{"compound": "tetragonal calcium nickel zinc phosphide CaNiZnP₂", "space_group": "I4̄m2", "system": "(100) face, slab thickness = 7.7 Å", "method": "r²SCAN", "remark": "doubtful", "N(E) within ~0.2 eV of E_F [states/eV per atom]": 0.519}
{"compound": "monoclinic ZrSnSe₂Te₂", "space_group": "Pm", "method": "PBE+D3(BJ)", "N(E) within ~0.2 eV of E_F [states/eV per atom]": 0.288}
{"compound": "D03 Fe3Ga", "space_group": "Fm-3m", "method": "r²SCAN", "N(E) within ~0.2 eV of E_F [states/eV per atom]": 0.920, "average Fermi velocity [10⁵ m/s]": 3.010, "spin polarization near the Fermi level [%]": -62.68, "maximum atom-resolved spin moment [Bohr magnetons]": 2.512, "expt.": "ordered moment 1.5 μB (for Fe, 298 K, site A)"}
{"compound": "tetragonal rubidium nickel iron arsenide RbNiFeAs₂", "space_group": "I4̄m2", "system": "(100) face, slab thickness = 3.8 Å", "method": "PBE", "remark": "doubtful", "N(E) within ~0.2 eV of E_F [states/eV per atom]": 0.931}
{"compound": "SnGeO₄", "system": "thin film exposing the (010) face, ~7 Å thick, indexed on the ordered crystal's axes, outermost O replaced by Se", "method": "PBE", "N(E) within ~0.2 eV of E_F [states/eV per atom]": 0.237}
{"compound": "TiGeSi", "space_group": "Fdd2", "system": "(010) surface, 8.6 Å film", "method": "PBEsol", "N(E) within ~0.2 eV of E_F [states/eV per atom]": 0.897}
{"compound": "orthorhombic intermetallic SrAg₂", "space_group": "Imma", "system": "(110) face, slab thickness = 6.0 Å", "method": "PBEsol", "N(E) within ~0.2 eV of E_F [states/eV per atom]": 0.411}
{"compound": "D019 Fe3Ge", "space_group": "P63/mmc", "system": "(0001) surface, 6.2 Å film", "method": "LDA", "N(E) within ~0.2 eV of E_F [states/eV per atom]": 1.059, "spin polarization near the Fermi level [%]": -15.18, "maximum atom-resolved spin moment [Bohr magnetons]": 2.093}
{"compound": "RuNiGe2", "space_group": "P21", "method": "optB86b-vdW", "remark": "doubtful", "N(E) within ~0.2 eV of E_F [states/eV per atom]": 0.194}
{"compound": "tetragonal platinum silicide Pt₂Si", "space_group": "I4/mmm", "method": "PBE", "N(E) within ~0.2 eV of E_F [states/eV per atom]": 0.262, "average Fermi velocity [10⁵ m/s]": 10.14}
{"compound": "β-PdCu", "method": "LDA", "remark": "doubtful", "N(E) within ~0.2 eV of E_F [states/eV per atom]": 0.702}
{"compound": "MoNi3", "space_group": "Pmmn", "system": "(100) surface, 8.4 Å film", "method": "PBEsol", "N(E) within ~0.2 eV of E_F [states/eV per atom]": 0.902}
{"compound": "TiMo", "space_group": "Cmmm", "system": "(010) surface, 21.0 Å film", "method": "PBE", "N(E) within ~0.2 eV of E_F [states/eV per atom]": 1.224}
{"compound": "cubic Fe", "space_group": "Fm3̄m", "system": "(111) face, slab thickness = 3.9 Å", "method": "PW91", "N(E) within ~0.2 eV of E_F [states/eV per atom]": 1.746, "spin polarization near the Fermi level [%]": 31.25, "maximum atom-resolved spin moment [Bohr magnetons]": 0.552}
{"compound": "NiAs-type TiS", "system": "(101̄0) face, slab thickness = 8.5 Å", "method": "PBE", "N(E) within ~0.2 eV of E_F [states/eV per atom]": 1.208}
{"compound": "orthorhombic intermetallic SrCaPt₂Cd", "space_group": "Imm2", "method": "PBE", "N(E) within ~0.2 eV of E_F [states/eV per atom]": 0.433}
{"compound": "TiTaSi4", "space_group": "Amm2", "system": "(010) surface, 5.3 Å film", "method": "PBE", "N(E) within ~0.2 eV of E_F [states/eV per atom]": 0.633}
{"compound": "rhombohedral intermetallic Li₃InGa", "space_group": "R3m", "system": "(112̄0) face, slab thickness = 6.9 Å", "method": "PBEsol", "remark": "doubtful", "N(E) within ~0.2 eV of E_F [states/eV per atom]": 0.468}
{"compound": "Co3Au", "space_group": "Pm-3m", "system": "(111) surface, 8.4 Å film", "method": "PBE", "remark": "doubtful", "N(E) within ~0.2 eV of E_F [states/eV per atom]": 0.873, "spin polarization near the Fermi level [%]": -52.95}
{"compound": "simple cubic Ge", "system": "(111) face, slab thickness = 7.7 Å", "method": "r²SCAN", "N(E) within ~0.2 eV of E_F [states/eV per atom]": 0.429}
{"compound": "TiMoN2", "space_group": "P-6m2", "system": "(11-20) surface, 8.6 Å film", "method": "PBEsol", "N(E) within ~0.2 eV of E_F [states/eV per atom]": 0.666}
{"compound": "tetragonal vanadium niobium oxide VNbO₄", "space_group": "I4̄m2", "system": "(100) face, slab thickness = 7.7 Å", "method": "PBE", "N(E) within ~0.2 eV of E_F [states/eV per atom]": 0.500, "spin polarization near the Fermi level [%]": 88.14, "maximum atom-resolved spin moment [Bohr magnetons]": 1.364}
{"compound": "NbSi2", "system": "(0001) film, about 9 Å thick, with Mo for the outermost Nb", "method": "PBEsol", "N(E) within ~0.2 eV of E_F [states/eV per atom]": 0.640}
{"compound": "Zr2Ir", "space_group": "I4/mcm", "system": "(101) surface, 4.3 Å film", "method": "r²SCAN", "N(E) within ~0.2 eV of E_F [states/eV per atom]": 1.157}
{"compound": "AuIn4", "space_group": "C2/m", "system": "(100) surface, 12.1 Å film", "method": "PBEsol", "N(E) within ~0.2 eV of E_F [states/eV per atom]": 0.419}
{"compound": "monoclinic cobalt hafnium zirconium silicide Co₄HfZrSi₄", "space_group": "C2/m", "method": "r²SCAN", "N(E) within ~0.2 eV of E_F [states/eV per atom]": 0.434}
{"compound": "hcp Ni", "space_group": "P6₃/mmc", "system": "(101̄0) face, slab thickness = 4.2 Å", "method": "PBEsol", "N(E) within ~0.2 eV of E_F [states/eV per atom]": 1.996, "spin polarization near the Fermi level [%]": -82.00, "maximum atom-resolved spin moment [Bohr magnetons]": 0.778}
{"compound": "hexagonal scandium phosphide ScP", "space_group": "P6₃/mmc", "system": "(112̄0) face, slab thickness = 5.5 Å", "method": "PBEsol", "N(E) within ~0.2 eV of E_F [states/eV per atom]": 0.370}
{"compound": "orthorhombic Ta₃CN₂", "space_group": "Amm2", "method": "r²SCAN", "N(E) within ~0.2 eV of E_F [states/eV per atom]": 0.209}
{"compound": "orthorhombic Nb₂AsP", "space_group": "Imm2", "method": "PBE", "remark": "doubtful", "N(E) within ~0.2 eV of E_F [states/eV per atom]": 0.182}
{"compound": "CrB-type NiB", "system": "(100) face, slab thickness = 8.7 Å", "method": "PBEsol", "N(E) within ~0.2 eV of E_F [states/eV per atom]": 0.401}
{"compound": "C49-TiSi₂", "system": "(001) face, slab thickness = 8.9 Å", "method": "PW91", "N(E) within ~0.2 eV of E_F [states/eV per atom]": 0.348}